{"formula": "Ni2Li", "sg": "P-3m1", "xc": "mBEEF", "remark": "doubtful", "total magnetic moment per atom [μB/atom]": 0.40}
{"formula": "ilmenite-type sodium manganese trichloride", "case": "biaxially strained by +3% in the (11-20) plane", "xc": "r2SCAN+rVV10", "total magnetic moment per atom [μB/atom]": 1.00}
{"formula": "Mo3Mn3Ir3Si2Ge", "sg": "Imm2, orthorhombic", "xc": "r2SCAN meta-GGA", "remark": "doubtful", "total magnetic moment per atom [μB/atom]": 0.52}
{"formula": "Lu2Mn3NiSn4", "sg": "C222, orthorhombic", "xc": "v2-sregTM", "total magnetic moment per atom [μB/atom]": 0.80}
{"formula": "CoPt2Cu", "sg": "Pmmm, orthorhombic", "xc": "HSE06 hybrid DFT", "total magnetic moment per atom [μB/atom]": 0.68}
{"formula": "Co3Ge2", "sg": "R-3m, rhombohedral", "xc": "HSE06 hybrid DFT", "remark": "doubtful: it relaxed to a cell whose proportions differ from the given one's by over 8%", "total magnetic moment per atom [μB/atom]": 1.03}
{"formula": "Ti6Rh2MnCo3", "sg": "I4mm, tetragonal", "xc": "r2SCAN meta-GGA", "total magnetic moment per atom [μB/atom]": 0.29}
{"formula": "Ti2GaAl", "sg": "Fm-3m, cubic", "case": "cell parameters taken from Sc2GaAl", "xc": "HSE06 hybrid DFT", "total magnetic moment per atom [μB/atom]": 0.48}
{"formula": "Mg4VO5", "sg": "I4/m, tetragonal", "xc": "TASK", "remark": "not the ground state", "total magnetic moment per atom [μB/atom]": 0.30}
{"formula": "Ni4Ag", "sg": "Immm, orthorhombic", "xc": "r2SCAN+rVV10", "total magnetic moment per atom [μB/atom]": 0.55}
{"formula": "V3Hg", "sg": "Pm-3n, cubic", "xc": "LDA+SOC", "total magnetic moment per atom [μB/atom]": 0.24}
{"formula": "MnNi2", "sg": "Fd-3m, cubic", "xc": "HSE06 hybrid DFT", "remark": "not the ground state", "total magnetic moment per atom [μB/atom]": 1.87}
{"formula": "MgHfCoGa", "sg": "F-43m, cubic", "case": "cell parameters taken from MgHfRhGa", "xc": "vdW-DF2", "total magnetic moment per atom [μB/atom]": 0.22}
{"formula": "MoFe2AlN", "sg": "P4/mmm", "xc": "DFT-LDA", "total magnetic moment per atom [μB/atom]": 0.74}
{"formula": "MnFeTe2", "sg": "P-4m2", "xc": "N12-SX", "total magnetic moment per atom [μB/atom]": 1.21}
{"formula": "Ba2CrNbS6", "sg": "Fm-3m, cubic", "xc": "HISS", "remark": "not the ground state", "total magnetic moment per atom [μB/atom]": 0.30}
{"formula": "Mg2Sc2MoWO8", "sg": "C2/m, monoclinic", "xc": "GGA-PBEsol", "remark": "not the ground state; doubtful: a reported test of magnetic order or of stability may not show what is said of it", "total magnetic moment per atom [μB/atom]": 0.00}
{"formula": "MoTe3S8", "sg": "R-3m, rhombohedral", "xc": "rev-vdW-DF2", "total magnetic moment per atom [μB/atom]": 0.03}
{"formula": "TiPd5Si4", "sg": "P4/mmm, tetragonal", "xc": "HSE06 hybrid DFT", "total magnetic moment per atom [μB/atom]": 0.13}
{"formula": "Co3Ag2Cu", "sg": "C2/m, monoclinic", "xc": "rev-vdW-DF2", "total magnetic moment per atom [μB/atom]": 0.80}
{"formula": "BaCoPtP2", "sg": "I-4m2, tetragonal", "case": "cell parameters taken from BaCoNiP2", "xc": "r2SCAN+rVV10", "total magnetic moment per atom [μB/atom]": 0.21}
{"formula": "LiYNiSi", "sg": "F-43m, cubic", "case": "cell parameters taken from LiYPdSi", "xc": "rSCAN", "total magnetic moment per atom [μB/atom]": 0.00}
{"formula": "Sr2Mn4PbGe3", "sg": "Amm2, orthorhombic", "xc": "r2SCAN meta-GGA", "remark": "doubtful: it relaxed to a cell whose proportions differ from the given one's by over 8%", "total magnetic moment per atom [μB/atom]": 1.60}
{"formula": "Y3Co2Zn", "sg": "P4/mmm, tetragonal", "xc": "PBEsol+SOC", "total magnetic moment per atom [μB/atom]": 0.12}
{"formula": "CoNi2", "sg": "Fmmm, orthorhombic", "xc": "PBEsol+SOC", "total magnetic moment per atom [μB/atom]": 0.96}
{"formula": "LaMnFePb2", "sg": "I-4m2, tetragonal", "xc": "HSE03", "remark": "not the ground state", "total magnetic moment per atom [μB/atom]": 1.46}
{"formula": "MnFe2Pt", "sg": "R-3m, rhombohedral", "xc": "r2SCAN meta-GGA", "remark": "not the ground state", "total magnetic moment per atom [μB/atom]": 2.43}
{"formula": "Fe2O5", "sg": "C2/m, monoclinic", "xc": "HSE06 hybrid DFT", "remark": "not the ground state", "total magnetic moment per atom [μB/atom]": 0.99}
{"formula": "Ni3Zn", "sg": "P4/mmm, tetragonal", "xc": "HSE06 hybrid DFT", "total magnetic moment per atom [μB/atom]": 0.45}
{"formula": "BaMnWO6", "sg": "P312, trigonal", "case": "under uniaxial strain of +2% in the [11-20] direction, other dimensions fixed", "xc": "r2SCAN meta-GGA", "total magnetic moment per atom [μB/atom]": 0.33}
{"formula": "CaFe2I6", "sg": "C2/m", "case": "on the lattice of PbFe2I6", "xc": "rVV10", "remark": "doubtful: the cell isn't fully relaxed", "total magnetic moment per atom [μB/atom]": 0.89}
{"formula": "SrCo3O4", "sg": "P4/mmm, tetragonal", "xc": "r2SCAN meta-GGA", "total magnetic moment per atom [μB/atom]": 1.08}